Computed values

r²SCAN gives Va_Sc⁰ in rhombohedral Sc₂Fe₃Ir intermetallic in R3̄m (24-atom cell, from the pure elements) a ΔEf of 4.04 eV.
AM05 predicts that a neutral Te vacancy (site 3 of 3) in Ag2AlTe3 in Cc (36-atom cell, from the pure elements) (remark: doubtful: it includes the strain energy of another functional's geometry) has a ΔEf of 1.25 eV.
GGA-PBEsol predicts that Va_Y⁰ (12-fold site) in tetragonal Y₂Pd₅Si₂ (yttrium palladium silicide) in P4/mmm (36-atom cell, from the pure elements) (remark: doubtful) has a ΔEf of 4.51 eV.
WC predicts that a neutral Cl vacancy in a sheet of LaH2Cl (72-atom cell, from the pure elements) (remark: doubtful: it includes the strain energy of another functional's geometry) has a ΔEf of 4.34 eV.
r²SCAN+SOC gives Rh_As⁰ (5-fold site) in tetragonal Ca₂TiRh₄As₃ (calcium titanium rhodium arsenide) in P4̄m2 (30-atom cell, from the pure elements) (remark: doubtful: it includes the strain energy of another functional's geometry) a ΔEf of 2.58 eV.
SCAN+rVV10 predicts that Inᵢ⁰ in tetragonal Sc₂RhIn₈ intermetallic in P4/mmm (33-atom cell, from the pure elements) (remark: doubtful: it includes the strain energy of another functional's geometry) has a ΔEf of 2.19 eV.
GGA-PBEsol predicts that a neutral Zn vacancy (site 3 of 3) in Ca2Zn4InGa3 in P-4m2 (30-atom cell, from the pure elements) has a ΔEf of 0.69 eV.
r²SCAN predicts that Va_P⁰ (site 3 of 4) in orthorhombic In₅AlP₆ (indium aluminum phosphide) in Pmm2 (24-atom cell, from the pure elements) has a ΔEf of 2.84 eV.
PET-MAD-S 1.6 (machine-learned potential) predicts that a neutral Au-on-Sc antisite (14-fold site) in Sc4AuAg2In in R-3m (32-atom cell, from the pure elements) has a ΔEf of 0.41 eV.
r²SCAN+SOC gives a neutral Au-on-Zn antisite in Mg2Sc2Au3Zn in P-4m2 (32-atom cell, from the pure elements) (remark: doubtful: it includes the strain energy of another functional's geometry) a ΔEf of -0.90 eV.
TM predicts that Va_Sb⁰ (site 1 of 2) in rhombohedral Sb₃Se₄ in R3̄m (49-atom cell, Se-rich) (remark: doubtful: it includes the strain energy of another functional's geometry) has a ΔEf of -1.62 eV.
MACE-MPA-0 (machine-learned potential) gives Va_Ni⁰ (8-fold site) in hexagonal YNi₄Ga₆ intermetallic in P6̄m2 (33-atom cell, from the pure elements) a ΔEf of 1.16 eV.
PET-OMAD-S (machine-learned potential) predicts that Cu_Al⁰ (next to 9 Al and 3 Cu) in triclinic TiCuAl₂ intermetallic in P1 (36-atom cell, from the pure elements) has a ΔEf of -0.03 eV.
LDA gives a neutral Al interstitial in InGaAl2P4 in Pmm2 (64-atom cell, from the pure elements) (remark: doubtful: it includes the strain energy of another functional's geometry) a ΔEf of 2.25 eV.
MACE-MPA-0 (machine-learned potential) predicts that Te_Se⁰ (site 3 of 5) in trigonal Cd₇ZnSe₅Te₃ in P3m1 (48-atom cell, from the pure elements) has a ΔEf of 0.32 eV.
r²SCAN+SOC gives W_Mo⁰ in tetragonal Ta₆WMo intermetallic in I4/mmm (32-atom cell, from the pure elements) (remark: doubtful: it includes the strain energy of another functional's geometry) a ΔEf of 0.24 eV.
r²SCAN predicts that a neutral Y vacancy (site 2 of 2) in Y8Si5As in I-4 (28-atom cell, from the pure elements) has a ΔEf of 2.86 eV.
r²SCAN+D3(BJ)-ATM+SOC gives Va_Pt⁰ (site 2 of 4) in rhombohedral CaLa₃Pt₈ intermetallic in R3m (48-atom cell, from the pure elements) a ΔEf of 2.58 eV.
GGA-PBEsol predicts that a neutral N vacancy (site 2 of 6) in In2AlN3 in P3m1 (36-atom cell, from the pure elements) (remark: doubtful) has a ΔEf of 1.38 eV.
SevenNet-l3i5 (machine-learned potential) predicts that Va_O⁰ (6-fold site) in tetragonal SrNbO₃ (strontium niobium oxide) in I4/mcm (40-atom cell, from the pure elements) has a ΔEf of 5.88 eV.
WC predicts that a neutral S vacancy (next to 4 Cd) in MgCd2S3 in P3m1 (24-atom cell, from the pure elements) (remark: doubtful: it includes the strain energy of another functional's geometry) has a ΔEf of 2.97 eV.
GGA-PBEsol predicts that a neutral Hf vacancy (next to 3 C and 3 N) in Hf8C5N3 in R-3m (32-atom cell, from the pure elements) has a ΔEf of 6.20 eV.
r²SCAN predicts that Va_Sr⁰ in monoclinic Sr₂Ru₃O₈ (strontium ruthenium oxide) in C2/m (26-atom cell, from the pure elements) (remark: doubtful) has a ΔEf of 6.67 eV.
r²SCAN+SOC predicts that Hᵢ⁰ in rhombohedral PtPd₃In₄ intermetallic in R3̄m (32-atom cell, from the pure elements) (remark: doubtful: it includes the strain energy of another functional's geometry) has a ΔEf of 0.78 eV.